DFT results

antifluorite Mg<sub>2</sub>Ge
functional: DFT-HSE06
computed band-gap energy: 0.51 eV
measured: band gap = 0.55 eV (cubic)

Cr2 F14 Mg2 Na1 (C2/m)
functional: r2SCAN+U
K<sub>0</sub>: 36 GPa

Si1 Zr3 (I-4)
functional: revTPSS
volumetric mass density: 6.19 g/cc
electronic density of states at the Fermi level N(E<sub>F</sub>): 1.14 per eV per atom

Co1 N4 Sc2 V1 (P-1)
functional: r2SCAN+rVV10
remark: the magnetic order is undecided
maximum magnetic moment on an individual atom: 1.93 μB
magnetisation μ<sub>0M</sub>: 0.14 T
abs(P(E<sub>F</sub>)): 15 %
min(E<sub>non</sub>-FM) − E<sub>FM</sub>: -2 meV per magnetic atom